DFT results

Yb5Sn3 (I4/mcm), neutral C interstitial, 32-atom cell, Sn-rich | PET-OMat-S (machine-learned potential) (remark: doubtful: it relaxed to a cell whose proportions differ from the given one's by over 8%) | ΔE_f: -0.2 eV
Nb₂Mo₂S₇Se (P3m1), neutral S vacancy defect (VS) (site 7 of 7), 36-atom cell, from the pure elements | PET-OMAD-S (machine-learned potential) (remark: doubtful: it includes the strain energy of another functional's geometry) | ΔE_f: 2.7 eV
Mo₃Ru (Pm-3n), neutral Mo vacancy defect (VMo), 32-atom cell, Ru-rich | DFT-PBEsol | ΔE_f: 2.6 eV
CaY₈ (I4/mmm), neutral Y vacancy defect (VY) (next to 2 Ca and 10 Y), 27-atom cell, Y-rich | MACE-MPA-0 (machine-learned potential) | ΔE_f: 1.4 eV
CuIn₅Se₈ (C2), neutral Se vacancy defect (VSe) (site 3 of 4), 28-atom cell, from the pure elements | MACE-MPA-0 (machine-learned potential) | ΔE_f: 1.6 eV
LaPd₃S₄ (Pm-3n), neutral B at an interstitial site (Bᵢ), 32-atom cell, from the pure elements | DFT-HSE06 (remark: doubtful: it includes the strain energy of another functional's geometry) | ΔE_f: 2.4 eV
Si₃C (P-3m1), neutral C vacancy defect (VC), 32-atom cell, Si-rich | r2SCAN-L | ΔE_f: 0.9 eV
Ge₈S₃Te₅ (Pm), neutral antisite Ge on the Te sublattice (GeTe) (site 1 of 5), 32-atom cell, from the pure elements | DFT-PBEsol | ΔE_f: 1.2 eV
Hf₅Ga₂Sb (Fmmm), neutral Hf interstitial (Hfᵢ), 32-atom cell, from the pure elements | DFT-PBEsol | ΔE_f: 3.8 eV
Sr₄HfCoO₈ (Cmmm), neutral O vacancy defect (VO) (next to 1 Co), 28-atom cell, from the pure elements | DFT-r2SCAN | ΔE_f: 3.2 eV
KCuH₂ (C2/m), neutral H vacancy defect (VH) (site 1 of 2), 32-atom cell, from the pure elements | DFT-r2SCAN | ΔE_f: 1.4 eV
FeIr₄Al₃ (P4/mmm), neutral Al vacancy defect (VAl) (site 3 of 3), 32-atom cell, from the pure elements | DFT-HSE06 (remark: doubtful: it includes the strain energy of another functional's geometry) | ΔE_f: 2.6 eV
ScNi₅Ga₇ (C2), neutral Ni vacancy defect (VNi) (next to 6 Ga and 4 Ni), 26-atom cell, from the pure elements | MACE-MPA-0 (machine-learned potential) | ΔE_f: 1.2 eV
Ba₄Zn₃Ge (Pmm2), neutral antisite Zn on the Ge sublattice (ZnGe), 32-atom cell, from the pure elements | DFT-PBEsol | ΔE_f: 0.7 eV
Fe6CoSi (P4/mmm), neutral Si vacancy, 32-atom cell, from the pure elements | DFT-r2SCAN | ΔE_f: 2.7 eV
B₃NPAs (Cm), neutral antisite B on the As sublattice (BAs), 24-atom cell, from the pure elements | DFT-r2SCAN | ΔE_f: 0.4 eV
Zr₈C₃N₄ (C2/m), neutral C vacancy defect (VC) (site 2 of 2), 30-atom cell, from the pure elements | DFT-r2SCAN | ΔE_f: 1.8 eV
Ca2CuN2 (I4/mmm), neutral Ca vacancy, 25-atom cell, from the pure elements | PET-MAD-S 1.6 (machine-learned potential) | ΔE_f: 6.0 eV
Ca5Y3S8 (R-3m), neutral N interstitial, 32-atom cell, from the pure elements | DFT-HSE06 (remark: doubtful: it includes the strain energy of another functional's geometry) | ΔE_f: 0.6 eV
Pd3TlH (Pm-3m), neutral H vacancy, 40-atom cell, from the pure elements | SCAN (remark: doubtful: it includes the strain energy of another functional's geometry) | ΔE_f: 0.5 eV
BaAg2ZnF8 (P-1), neutral Ag vacancy, 36-atom cell, from the pure elements | optB88-vdW (remark: doubtful: it includes the strain energy of another functional's geometry) | ΔE_f: 2.4 eV
Ta₂InSe₂S₂ (Cm), neutral Se vacancy defect (VSe), 35-atom cell, from the pure elements | DFT-r2SCAN | ΔE_f: 3.4 eV
HfRe₃S₄Te₄ (R3m), neutral antisite Te on the Re sublattice (TeRe), 24-atom cell, from the pure elements | DFT-PBEsol | ΔE_f: 3.2 eV
CsSnF₂Br (Cm), neutral Sn vacancy defect (VSn), 35-atom cell, from the pure elements | SevenNet-0 (machine-learned potential) | ΔE_f: 1.0 eV
BaOsFeO₆ (P312), neutral Os interstitial (Osᵢ), 27-atom cell, from the pure elements | DFT-PBEsol (remark: doubtful) | ΔE_f: 2.8 eV
La₂Zn₄InGa₃ (P-4m2), neutral N at an interstitial site (Nᵢ), 30-atom cell, from the pure elements | PET-OMat-S (machine-learned potential) | ΔE_f: 0.2 eV
Sn₇Si₉ (Cm), neutral antisite Sn on the Si sublattice (SnSi) (site 2 of 9), 48-atom cell, Si-rich | r2SCAN+rVV10 (remark: doubtful: it includes the strain energy of another functional's geometry) | ΔE_f: -0.4 eV
SrRuFeGe₂ (I-4m2), neutral Ru vacancy defect (VRu), 25-atom cell, from the pure elements | r2SCAN+rVV10 (remark: doubtful: it includes the strain energy of another functional's geometry) | ΔE_f: 1.3 eV
Fe₆BSi₂ (P31m), neutral antisite Fe on the Si sublattice (FeSi), 27-atom cell, from the pure elements | DFT-HSE06 (remark: doubtful: it includes the strain energy of another functional's geometry) | ΔE_f: 0.6 eV
BaPdGa₆ (P4/mmm), neutral antisite Ga on the Pd sublattice (GaPd), 32-atom cell, from the pure elements | DFT-r2SCAN | ΔE_f: 1.2 eV
Ta₂MoAlN₂ (P4/nmm), neutral antisite Mo on the Ta sublattice (MoTa) (site 1 of 2), 48-atom cell, from the pure elements | DFT-PBEsol | ΔE_f: 1.5 eV
In₃GaN₄ (Cm), neutral Ga interstitial (Gaᵢ), 32-atom cell, from the pure elements | PET-OMat-S (machine-learned potential) | ΔE_f: 4.0 eV